GGA-PBEsol gives AgCuAl in P3m1 a basal-plane ρλ of 9.131 10⁻¹⁶ Ω m² and a c-axis resistivity–mean free path product of 9.113 10⁻¹⁶ Ω m².
GGA-PBE predicts that AlAg in R-3m has a basal-plane ρλ of 7.366 10⁻¹⁶ Ω m² and a c-axis resistivity–mean free path product of 11.89 10⁻¹⁶ Ω m².
GGA-PBEsol gives ZrGa3 in #139 a basal-plane ρλ of 14.83 10⁻¹⁶ Ω m² and a c-axis resistivity–mean free path product of 16.34 10⁻¹⁶ Ω m².
GGA-PBE predicts that Ru2Ni in P-3m1 has a basal-plane ρλ of 3.971 10⁻¹⁶ Ω m², a c-axis resistivity–mean free path product of 5.863 10⁻¹⁶ Ω m², a ν_VRH of 0.281, a longitudinal sound velocity vl (polycrystalline) of 6.249 km/s, a speed of sound (shear waves, polycrystal) of 3.447 km/s and a Debye temperature from elastic wave velocities of 485.8 K.
GGA-PBE gives nickeline (NiAs) in P63/mmc (at 2.5 GPa) a basal-plane ρλ of 8.505 10⁻¹⁶ Ω m² and a c-axis resistivity–mean free path product of 7.820 10⁻¹⁶ Ω m².
GGA-PBE gives MoRu in #166 a basal-plane ρλ of 4.244 10⁻¹⁶ Ω m² and a c-axis resistivity–mean free path product of 6.363 10⁻¹⁶ Ω m².
GGA-PBE predicts that L10 NiCu has a basal-plane ρλ of 6.031 10⁻¹⁶ Ω m², a c-axis resistivity–mean free path product of 9.193 10⁻¹⁶ Ω m², a ν_VRH of 0.335, a longitudinal sound velocity vl (polycrystalline) of 5.301 km/s, a speed of sound (shear waves, polycrystal) of 2.639 km/s and a Debye temperature from elastic wave velocities of 392.2 K.
GGA-PBEsol predicts that LaCu2 in P6/mmm (at 3 GPa) has a basal-plane ρλ of 9.255 10⁻¹⁶ Ω m² and a c-axis resistivity–mean free path product of 15.19 10⁻¹⁶ Ω m².
optB88-vdW gives TaS2 in #166 a basal-plane ρλ of 9.709 10⁻¹⁶ Ω m² and a c-axis resistivity–mean free path product of 131.1 10⁻¹⁶ Ω m².
GGA-PBEsol gives HfTaN2 in R3m a basal-plane ρλ of 11.70 10⁻¹⁶ Ω m² and a c-axis resistivity–mean free path product of 10.55 10⁻¹⁶ Ω m².
GGA-PBEsol gives AlCu in #166 a basal-plane ρλ of 6.650 10⁻¹⁶ Ω m² and a c-axis resistivity–mean free path product of 10.34 10⁻¹⁶ Ω m².
GGA-PBEsol predicts that ZrVC2 in #166 (with the lattice vectors of ZrTaC2) has a basal-plane ρλ of 13.37 10⁻¹⁶ Ω m² and a c-axis resistivity–mean free path product of 9.745 10⁻¹⁶ Ω m².
DFT-LDA predicts that 3R-NbSe2 has a basal-plane ρλ of 11.56 10⁻¹⁶ Ω m² and a c-axis resistivity–mean free path product of 57.42 10⁻¹⁶ Ω m².
GGA-PBEsol predicts that epsilon-ZrH2 in I4/mmm has a basal-plane ρλ of 20.27 10⁻¹⁶ Ω m² and a c-axis resistivity–mean free path product of 18.23 10⁻¹⁶ Ω m².
PBE+D3(BJ) gives 1T-NiTe2 a basal-plane ρλ of 12.22 10⁻¹⁶ Ω m² and a c-axis resistivity–mean free path product of 12.23 10⁻¹⁶ Ω m².
GGA-PBEsol predicts that TiNbRu2 in #123 has a basal-plane ρλ of 9.106 10⁻¹⁶ Ω m² and a c-axis resistivity–mean free path product of 11.93 10⁻¹⁶ Ω m².
GGA-PBE predicts that RhCu in #194 (with the lattice vectors of CoCu) has a basal-plane ρλ of 4.506 10⁻¹⁶ Ω m² and a c-axis resistivity–mean free path product of 7.117 10⁻¹⁶ Ω m².
GGA-PBE predicts that LiSi2 in #164 has a basal-plane ρλ of 15.21 10⁻¹⁶ Ω m² and a c-axis resistivity–mean free path product of 15.41 10⁻¹⁶ Ω m².
DFT-LDA gives omega-phase Ti a basal-plane ρλ of 14.26 10⁻¹⁶ Ω m² and a c-axis resistivity–mean free path product of 16.31 10⁻¹⁶ Ω m².
GGA-PBEsol gives IrCu3 in I4/mmm (on the lattice of NiCu3) a basal-plane ρλ of 10.51 10⁻¹⁶ Ω m² and a c-axis resistivity–mean free path product of 20.69 10⁻¹⁶ Ω m².
GGA-PBE gives MoNi2Cu in #187 a basal-plane ρλ of 6.878 10⁻¹⁶ Ω m² and a c-axis resistivity–mean free path product of 13.32 10⁻¹⁶ Ω m².
GGA-PBE gives ZrS in #129 a basal-plane ρλ of 6.888 10⁻¹⁶ Ω m² and a c-axis resistivity–mean free path product of 23.85 10⁻¹⁶ Ω m².
LDA (VWN) gives hcp Zn in P63/mmc a basal-plane ρλ of 10.41 10⁻¹⁶ Ω m² and a c-axis resistivity–mean free path product of 7.370 10⁻¹⁶ Ω m².
GGA-PBE predicts that HfZrCN in #156 has a basal-plane ρλ of 22.11 10⁻¹⁶ Ω m² and a c-axis resistivity–mean free path product of 8.337 10⁻¹⁶ Ω m².
GGA-PBEsol predicts that Ru2NiCu in #166 has a basal-plane ρλ of 4.620 10⁻¹⁶ Ω m² and a c-axis resistivity–mean free path product of 7.911 10⁻¹⁶ Ω m².
GGA-PBEsol predicts that NiAs-type SnCu (at 9 gigapascals) has a basal-plane ρλ of 8.444 10⁻¹⁶ Ω m² and a c-axis resistivity–mean free path product of 10.36 10⁻¹⁶ Ω m².
rev-vdW-DF2 gives hexagonal close-packed Mg a basal-plane ρλ of 9.766 10⁻¹⁶ Ω m² and a c-axis resistivity–mean free path product of 8.848 10⁻¹⁶ Ω m².
PBE+D3(BJ) predicts that TaO2 in #160 has a basal-plane ρλ of 7.870 10⁻¹⁶ Ω m² and a c-axis resistivity–mean free path product of 345.9 10⁻¹⁶ Ω m².
GGA-PBE predicts that ordered Zr0.5Ti0.5N in #187 has a basal-plane ρλ of 23.27 10⁻¹⁶ Ω m² and a c-axis resistivity–mean free path product of 8.135 10⁻¹⁶ Ω m².
GGA-PBE predicts that MnFe in #123 (remark: doubtful) has a basal-plane ρλ of 4.376 10⁻¹⁶ Ω m² and a c-axis resistivity–mean free path product of 4.741 10⁻¹⁶ Ω m².
GGA-PBEsol predicts that TaPbSe2 in #187 (at 1 gigapascals) has a basal-plane ρλ of 13.74 10⁻¹⁶ Ω m² and a c-axis resistivity–mean free path product of 54.26 10⁻¹⁶ Ω m².
GGA-PBE predicts that α-Zr in P63/mmc has a basal-plane ρλ of 15.99 10⁻¹⁶ Ω m² and a c-axis resistivity–mean free path product of 10.54 10⁻¹⁶ Ω m².